When the wet-etch step in which H$_3$PO$_4$ cleaves the Si-O bond of Si(CH$_2$NH$_2$)(OH)$_2$-OSiH$_3$, a cluster representing a low-κ film or a silane monolayer, in aqueous solution (with 3 extra explicit water molecules and 1 M etchant, via an associative route) is calculated with ωB97M-V/SMD//B3LYP-D4 (remark: this method missed its lab check), the electronic energy of the reactant complex relative to the separated reactants is -117.7 kJ/mol, the electronic energy of the first transition state relative to the separated reactants (Si-O forms) is -98.4 kJ/mol, the electronic energy of the intermediate relative to the separated reactants (adduct) is -108.6 kJ/mol, the electronic energy of the second transition state relative to the separated reactants (Si-O breaks and H transfer) is -65.6 kJ/mol and the electronic energy of the product complex relative to the separated reactants is -106.5 kJ/mol. When aqueous-phase Si–N bond scission by F⁻/NH$_4$⁺ in the SiN_x model cluster Si(NHSiH$_3$)$_2$(NH$_2$)-NHSiH$_3$ (associative route in 1 M pre-associated etchant with 3 extra explicit solvent waters) is calculated with ωB97M-V/SMD//B3LYP-D4 (remark: this method missed its lab check), the electronic energy of the reactant complex relative to the separated reactants is -41.0 kJ/mol, the electronic energy of the first transition state relative to the separated reactants (Si-F forms) is -18.7 kJ/mol, the electronic energy of the first intermediate relative to the separated reactants (adduct) is -86.3 kJ/mol, the electronic energy of the second transition state relative to the separated reactants (H transfer) is -33.7 kJ/mol, the electronic energy of the second intermediate relative to the separated reactants (adduct) is -38.5 kJ/mol and the electronic energy of the third transition state relative to the separated reactants (H transfer) is -20.1 kJ/mol. We ran ωB97M-V/SMD//B3LYP-D4 on hydrolytic cleavage of the germanium–silicon bond of the SiGe model compound Ge(OH)$_3$-SiH$_3$ facilitated by aqueous H$_3$PO$_4$ (extra explicit H2O: 3, etchant: 1 mol/L, pathway: direct, no adduct) (remark: this method missed its lab check) and found that its electronic energy of the reactant complex relative to the separated reactants is -44.9 kJ/mol, its electronic energy of the transition state relative to the separated reactants (Ge-O forms, Ge-Si breaks and 3 H transfers) is 130.2 kJ/mol and its electronic energy of the product complex relative to the separated reactants is -51.8 kJ/mol. We ran ωB97M-V/SMD//B3LYP-D4 on the aqueous cleavage of the In-As bond of In(OH)2(H2O)-AsH2 (a cluster model of InAs) by acid hydrolysis with H3O⁺ (6 further explicit waters, etchant at 1 mol/L, hydrolysis) (remark: this method missed its lab check; includes the metal's uptake of water; the metal may hold too few waters) and found that its electronic energy of the reactant complex relative to the separated reactants is -131.6 kJ/mol, its electronic energy of the first transition state relative to the separated reactants (3 H transfers) is -20.8 kJ/mol, its electronic energy of the intermediate relative to the separated reactants (with the bond whole and no new group other than water on the metal) is -84.9 kJ/mol and its electronic energy of the product complex relative to the separated reactants is -78.4 kJ/mol. We ran ωB97M-V/SMD//B3LYP-D4 on the aqueous cleavage of the Si-C bond of Si(OSiH3)2(OH)-CH3 (a cluster model of a low-k organosilicate) by OH⁻ with N(CH3)4⁺ (3 further explicit waters, etchant at 1 mol/L, its parts already together, associative path) (remark: this method missed its lab check) and found that its electronic energy of the reactant complex relative to the separated reactants is -88.1 kJ/mol, its electronic energy of the first transition state relative to the separated reactants (Si-O forms) is -26.1 kJ/mol, its electronic energy of the intermediate relative to the separated reactants (adduct) is -58.2 kJ/mol, its electronic energy of the second transition state relative to the separated reactants (Si-C breaks and H transfer) is 51.2 kJ/mol and its electronic energy of the product complex relative to the separated reactants is -170.9 kJ/mol. When Si–Si bond scission by OH⁻ in water for the silicon model cluster Si(SiH$_3$)$_2$(OH)–SiH$_3$ (no added explicit water, 1 mol L⁻¹ etchant, associative reaction path) is calculated with ωB97M-V/SMD//B3LYP-D4 (remark: this method missed its lab check; with so few waters the separated reactants lie too high, so the etchant seems too reactive), the electronic energy of the reactant complex relative to the separated reactants is -86.5 kJ/mol, the electronic energy of the first transition state relative to the separated reactants (Si-O forms and H transfer) is -33.9 kJ/mol, the electronic energy of the first intermediate relative to the separated reactants (adduct) is -83.7 kJ/mol, the electronic energy of the second transition state relative to the separated reactants (Si-Si breaks) is -67.7 kJ/mol, the electronic energy of the second intermediate relative to the separated reactants (with the bond broken and a new group on the center) is -81.7 kJ/mol and the electronic energy of the third transition state relative to the separated reactants (H transfer) is -65.1 kJ/mol. When H$_3$O⁺-assisted hydrolysis of SiH$_2$(GeH$_3$)–OH (a cluster mimicking SiGe) at the Si–O bond in water (with 3 extra explicit water molecules and 1 M etchant, via an associative route) is calculated with ωB97M-V/SMD//B3LYP-D4 (remark: this method missed its lab check; probably too high, as the hydronium must stay beside the bond), the electronic energy of the reactant complex relative to the separated reactants is -32.3 kJ/mol, the electronic energy of the first transition state relative to the separated reactants (Si-O forms and H transfer) is -6.3 kJ/mol, the electronic energy of the intermediate relative to the separated reactants (adduct) is -13.3 kJ/mol, the electronic energy of the second transition state relative to the separated reactants (Si-O breaks and H transfer) is -6.5 kJ/mol and the electronic energy of the product complex relative to the separated reactants is -32.6 kJ/mol. We ran ωB97M-V/SMD//B3LYP-D4 on the cleavage of the Si–O bond by aqueous F⁻ in the Si(OH)$_2$F-OSi(OH)$_3$ cluster model of SiO$_2$ (with 2 extra explicit water molecules and 1 M etchant, via an associative route) (remark: this method missed its lab check) and found that its electronic energy of the reactant complex relative to the separated reactants is -97.6 kJ/mol, its electronic energy of the first transition state relative to the separated reactants (Si-F forms) is -81.7 kJ/mol, its electronic energy of the intermediate relative to the separated reactants (adduct) is -107.7 kJ/mol, its electronic energy of the second transition state relative to the separated reactants (Si-O breaks) is -35.3 kJ/mol and its electronic energy of the product complex relative to the separated reactants is -98.9 kJ/mol. We ran ωB97M-V/SMD//B3LYP-D4 on the aqueous oxidation of the Ge-Si bond of GeH2-Si on an edge of a ten-atom cage cut from silicon and capped with H, as on a (100) face, with Si elsewhere (a cluster model of SiGe) by peracetic acid (3 further explicit waters, etchant at 1 mol/L, multistep oxidation) (remark: this method missed its lab check) and found that its electronic energy of the reactant complex relative to the separated reactants is -34.3 kJ/mol, its electronic energy of the first transition state relative to the separated reactants (Si-O forms) is 44.4 kJ/mol, its electronic energy of the intermediate relative to the separated reactants (with the bond whole) is 43.5 kJ/mol, its electronic energy of the second transition state relative to the separated reactants (Ge-O forms, Ge-Si breaks, O-O breaks and H transfer) is 60.4 kJ/mol and its electronic energy of the product complex relative to the separated reactants is -437.9 kJ/mol. When the aqueous cleavage of the Si-Si bond of Si(OH)3-SiH2CH3 (a cluster model of carbon-doped silicon) by water (in neat water with 3 additional explicit waters, associative route) is calculated with ωB97M-V/SMD//B3LYP-D4 (remark: this method missed its lab check), the electronic energy of the reactant complex relative to the separated reactants is -40.1 kJ/mol, the electronic energy of the first transition state relative to the separated reactants (Si-O forms and 3 H transfers) is 56.0 kJ/mol, the electronic energy of the intermediate relative to the separated reactants (adduct) is 3.3 kJ/mol, the electronic energy of the second transition state relative to the separated reactants (Si-Si breaks and 4 H transfers) is 68.4 kJ/mol and the electronic energy of the product complex relative to the separated reactants is -151.8 kJ/mol. We ran ωB97M-V/SMD//B3LYP-D4 on the Si-H bond of Si(SiH$_3$)F$_2$-H, a cluster model of Si, cleaved in water by OH⁻ with N(CH$_3$)$_4$⁺ (associative route in 1 M pre-associated etchant with 3 extra explicit solvent waters) (remark: this method missed its lab check) and found that its electronic energy of the reactant complex relative to the separated reactants is -21.7 kJ/mol, its electronic energy of the first intermediate relative to the separated reactants (adduct) is -134.1 kJ/mol, its electronic energy of the second intermediate relative to the separated reactants (with the bond broken and a new group on the center) is -50.6 kJ/mol, its electronic energy of the third transition state relative to the separated reactants (2 H transfers) is -39.4 kJ/mol and its electronic energy of the product complex relative to the separated reactants is -197.6 kJ/mol.